First-principles data

With WC, we obtain for trigonal BaCe$_{2}$Se$_{3}$ in P-3m1 a DOS near E$_{F}$ (about ±0.2 eV) of 2.854 states/eV per atom, a DOS spin polarization near E$_{F}$ of 74.99 % and a maximum atom-resolved spin moment of 0.839 μ_B.
With rSCAN, we obtain for orthorhombic NbNi$_{2}$ in Cmcm a DOS near E$_{F}$ (about ±0.2 eV) of 0.594 states/eV per atom.